## rhombohedral perovskite LaAlO3, interstitial H atom complexed with a substitutional Si impurity at the Al site
r²SCAN results
remark: Si_Al–H_i(+2) is lower with its parts further apart
metastable (+2/+1) CTL above the VBM: 4.11 eV

## SrMnPoO6 [P312]
r2SCAN + SOC results
orbital moment μ_L of Mn for spins parallel to the c axis: -0.017 μB
orbital magnetic moment of manganese with spins along [120]: -0.018 μB

## triclinic AgMnS2 [P-1]
r2SCAN + SOC results
silver orbital moment m_orb for the [0.42 1 −0.38] spin direction: 0.002 μB
manganese orbital moment m_orb for the [0.42 1 −0.38] spin direction: 0.000 μB
silver orbital moment m_orb for the [−0.02 1 0.65] spin direction: 0.003 μB
manganese orbital moment m_orb for the [−0.02 1 0.65] spin direction: 0.004 μB

## tetragonal Rb2Cu(O2)Cl4 [I4/mmm]
HSE06 results
maximum absolute site-projected moment within Cu spheres: 0.63 μB
maximum absolute site-projected moment within O spheres: 0.56 μB

## monoclinic Na2NpSnSe4 [P2/m]
r2SCAN+rVV10 results
convex hull distance ΔE_hull: 21 meV per atom

## monoclinic Sr2CrSbO6 [C2/m]
r2SCAN + SOC results
magnetic anisotropy constant K: 0.0008 MJ/m³

## tetragonal Hf2CuAu3 [P4mm]
r²SCAN results
closest Hf–Au contact distance: 2.73 Å
closest Cu–Au contact distance: 2.79 Å
closest Hf–Cu contact distance: 2.82 Å

## Al0.9Hf0.1O1.55 on a Si3Ge substrate
r²SCAN results
remark: a learned potential made the glass; this method failed its lab check
density of the dielectric: 3.883 g cm⁻³
optical dielectric constant of the insulator: 2.891

## monoclinic NiPdI4 [C2/m]
r2SCAN+U+rVV10 results
intralayer electron effective mass: 0.41 mₑ
electron DOS effective mass: 0.78 mₑ
conduction-band effective DOS at 300 K: 1.7e+19 cm^-3
energy difference from the first conduction band to the next with the same spin: 0.27 eV
valence-band hole effective mass: 0.89 mₑ
in-plane hole effective mass: 0.60 mₑ

## tetragonal CuAuTe2 [I-42d]
r2SCAN+rVV10 results
absolute value of the nuclear quadrupole coupling constant of gold: 62.7 MHz
highest ν_NQR(Au): 31.4 MHz

## tetragonal Zn2OS [I-42d], interstitial H atom
r2SCAN with HSE06 band edges results
(+1/0) CTL above the VBM: 2.53 eV
(+1/0) CTL below the CBM: 0.03 eV

## tetragonal Pd2AuZn9 [P4/mmm], gold-197 Mössbauer spectra
r²SCAN results
electric quadrupole splitting at the gold nucleus: 0.20 mm/s